First-principles data

Ta4Fe2Al [P6/mmm]; r²SCAN; shear modulus 94 GPa; Young's modulus 240 GPa